Calculated properties

[r2SCAN+rVV10] polar Pca2₁ HfO2 with cation-site fractions of 12.5% In and 12.5% Ta, zero stress, one Hf24In4Ta4O64 SQS supercell, coherent switching path through the t-phase (remark: the tetragonal structure is no minimum here, so the path may pass by others): V/N_cation at the transition state = 33.27 Å3, theoretical E_g (at the transition state) = 4.2 eV
[ωB97X-D3(BJ)] gaseous CF3NO⁺, doublet, cation of: trifluoronitrosomethane: Hirshfeld charge on each F atom = 0.06 e, stockholder (Hirshfeld) charge on C = 0.39 e, stockholder (Hirshfeld) charge on N = 0.23 e, stockholder (Hirshfeld) charge on O = 0.20 e, unpaired spin population on each fluorine from Hirshfeld analysis = 0.05, Hirshfeld spin on C = 0.16
[GGA-PBEsol] aluminum nitride (AlN), Si interstitial migration, path: the lowest for long-range travel within one plane, charge +4 (remark: depends on the cell's size; not checked against measurements): migration barrier = 2.81 eV
[r2SCAN+rVV10] α-cristobalite SiO2 (101) with silanol number α_OH = 4.9 nm⁻² (single silanols), surface O atom (bonded to Si, and to Hf of the adsorbate; 0.3 Å below the adsorbate-free surface's top heavy atom) beside the adsorbed product of the step O-HfCl3* + H2Se → O-HfCl2(SeH)* + HCl (earlier: HfCl4 binds at O-H and loses Cl as HCl), adsorbed at an areal density of 0.61/nm² (remark: the product may have lower forms): d(O–Si) = 1.62 Å, substrate–adsorbate bond distance d(O–Hf) = 1.93 Å
[ωB97M-V//ωB97X-D3(BJ)] gaseous ScClI, name: chloroiodoscandium (remark: not checked against measurements): adiabatic ionization potential = 7.20 eV
[transition-state theory on optB88-vdW//r2SCAN+rVV10] clean RuO2 (110) facet, reaction aniline → C6H6N* + H* (by C-H scission), cell footprint 1.18 nm², gas pressure set to 10 Pa (remark: r2SCAN+rVV10 missed its lab check on sticking probabilities; its electronic state is in doubt; r2SCAN+rVV10's magnetism here may be an artefact; the product can fall back, so it assumes a further step that takes 1 s; with estimated vibrations): lg(r_net / s⁻¹) per site, competing pathways excluded, T = 150 °C = -0.6, lg(r_net / s⁻¹) per site, competing pathways excluded, T = 250 °C = -0.4, lg(r_net / s⁻¹) per site, competing pathways excluded, T = 350 °C = -0.3, lg(r_net / s⁻¹) per site, competing pathways excluded, T = 450 °C = -0.2
[r²SCAN] amorphous multicomponent oxide with In, Ga and Zn cations in a mole ratio of 4:1:1, O atom (bonded to 2 In and 1 Ga; 2.88 Å from the defect) at an O vacancy holding one H (charge +1; as H on metal; the missing O was bonded to 2 In and 2 Ga; nearest metals Ga at 1.8 Å, Ga at 2.0 Å, In at 2.3 Å, In at 2.4 Å and Ga at 3.4 Å) (remark: such values missed their lab check; a learned potential made the glass): ¹⁷O QCC (C_Q) = 3.73 MHz, EFG asymmetry parameter η = 0.61
[HSE06-D3(BJ)//r2SCAN+rVV10] HfO2 (amorphous, 6.7 surface F per nm²), inhibitor layer of aniline (bound by aniline → aniline*), 1.19 nm² surface unit cell (remark: r2SCAN+rVV10 missed its lab check on layers' densities and losses; one patch of a glass that a learned potential made; the slab has a lower form): reaction energy per added molecule from 0 to 0.8 per nm² = -1.63 eV, reaction energy per added molecule from 0.8 to 1.7 per nm² = -1.68 eV, reaction energy per added molecule from 1.7 to 2.5 per nm² = -1.54 eV, reaction energy per added molecule from 2.5 to 3.3 per nm² = -1.13 eV, reaction energy per added molecule from 3.3 to 4.2 per nm² = -0.45 eV
[r2SCAN+rVV10//rev-vdW-DF2] dissociation of adsorbed BHI into adsorbed BH and I on Mo(110) (remark: not checked against measurements): ΔE_rxn (species adsorbed separately) = -1.16 eV
[HSE06-D3(BJ)//r2SCAN+rVV10 with a ωB97M-V cluster correction] 4H-SiC(0001) surface with each topmost Si atom terminated by one H atom, etch step (*C)3SiH + HF(g) → (*C)3SiF + H2(g) (HF replacing H), 0.98 nm² supercell (remark: not checked against measurements; on the hexagonally stacked one of this polytype's two terraces): adsorption energy E_ads before reaction (negative = exothermic) = -0.10 eV, E_rxn (non-interacting products minus non-interacting reactants) = -1.29 eV, ΔE_rxn from isolated reactants to adsorbed products (before desorption) = -1.33 eV, desorption energy of the gas-phase product = 0.04 eV
[r²SCAN] an O vacancy in amorphous In-Ga oxide (In:Ga = 3:1), mean over sites, Fermi level at the conduction band minimum, against ½O2 (remark: a learned potential made the glass; not checked against measurements; some of its traps are shallow in r2SCAN, and may ionise in a larger cell): charged-state formation energy (q = 0) = 3.73 eV
[r2SCAN+rVV10] tetragonal (P42/nmc) HfO2 doped with 6.25 at.% Si (cation basis), Hf30Si2O64 SQS supercell, one configuration, matched to the polar phase's (111) plane at 0% biaxial strain, own lowest-energy orientation (remark: the tetragonal cell is distorted, and is tetragonal only on average): volume per cation site = 33.28 Å3, mean of the two in-plane normal stresses (positive in tension) = 3.2 GPa
[PBEsol on HSE06 geometries] beta-Ga2O3, pair made of a Ga vacancy defect and a Ti dopant on a Ga site, charge 0, spin 1, on the Ga site with 4 O at a mean 1.84 Å and the Ga site with 4 O at a mean 1.84 Å, about C2h symmetry, nucleus: Ga with 4 O at 1.83 to 1.88 Å, 3.25 Å from the atom with the most spin, mean of 4 alike: ⁶⁹Ga quadrupole coupling constant = 14.7 MHz, atomic spin population (Voronoi partitioning) = -0.001 electrons
[harmonic transition-state theory on r2SCAN+rVV10//rev-vdW-DF2] the reaction MoH2Cp2* → MoH2(Cp)* + (Cp)* on Si-terminated hexagonal MoSi2(10-11) (remark: the same calculation in rev-vdW-DF2 missed its lab check on barriers; DFT didn't follow the whole path): base-10 logarithm of the forward reaction rate constant in s⁻¹ at 200 °C = 1.2, base-10 logarithm of the forward reaction rate constant in s⁻¹ at 300 °C = 3.4, base-10 logarithm of the forward reaction rate constant in s⁻¹ at 400 °C = 4.9, log10 k_b (s⁻¹ per site, unit coverages) at 300 °C = -12.9, log10 of the reactive sticking probability at 300 °C = -2.5
[r2SCAN+rVV10] wurtzite-type AlN with La substituting 25% of the cations in c-axis-oriented columns, variable-cell relaxation to zero stress, Al36La12N48 supercell (remark: not checked against measurements): cell length a = 3.307 Å, c-axis lattice parameter = 5.273 Å
[HSE06 + Boltzmann transport with a constant relaxation time] hafnium osmium germanide (HfOsGe) (P-62m, no. 189), at the r2SCAN equilibrium geometry (remark: the same calculation in r2SCAN missed its lab check on Hall coefficients for a constant mean free path; a component's sign depends on the scattering that is assumed; so anisotropic that a polycrystal's value can lie far from the mean): normal Hall coefficient at 295 K (low field along a, negative for n-type conduction) = 0.769 ×10⁻¹⁰ m³/C, low-field ordinary Hall coeff. (295 K, B ∥ c, n-type negative) = -23.7 ×10⁻¹⁰ m³/C, orientationally averaged weak-field ordinary Hall coefficient at 295 K = -7.38 ×10⁻¹⁰ m³/C